Calculated properties

Compound & Case & Theory & Remark & Result \\
\hline
amorphous In2O3 & O atom (bonded to 4 In; 3.76 Å from the defect) at interstitial H (charge +1; as a hydroxyl; nearest metals In at 2.4 Å, In at 2.7 Å, In at 2.7 Å, In at 2.8 Å and In at 2.8 Å) & HSE06 on r2SCAN geometries & such values missed their lab check; a learned potential made the glass & ¹⁷O C_Q 2.29 MHz \\
indium zinc oxide (amorphous, 2 In per 1 Zn) & O atom (bonded to 3 In at 2.10 to 2.18 Å), melt-quench model no. 8, without defects & HSE06 on r2SCAN geometries & such values missed their lab check; a learned potential made the glass & ¹⁷O C_Q 4.57 MHz \\
gallium zinc oxide (amorphous, 1 Ga per 2 Zn) & O atom (bonded to 2 Ga and 1 Zn; 1.73 Å from the defect) at interstitial H (charge +1; as a hydroxyl; nearest metals Zn at 2.3 Å, Zn at 2.5 Å, Ga at 2.6 Å, Zn at 2.8 Å and Ga at 2.9 Å) & LAK on r2SCAN geometries & such values missed their lab check; a learned potential made the glass; includes a lasting rearrangement of the glass & ¹⁷O C_Q -3.67 MHz \\
glassy InGaZnO$_{4}$ & O atom (bonded to 3 In and 1 Zn; 2.69 Å from the defect) at an O vacancy holding one H (charge -1; as H on metal; the missing O was bonded to 3 In and 1 Zn; nearest metals In at 2.1 Å, In at 2.1 Å, In at 2.4 Å, Zn at 2.4 Å and Zn at 3.0 Å) & r2SCAN & such values missed their lab check; a learned potential made the glass; it may ionize in a larger cell; metals trap two of the electrons, and in HSE06 such forms are almost never as stable as charge +1 & ¹⁷O C_Q 2.25 MHz; electric field gradient asymmetry parameter 0.70 \\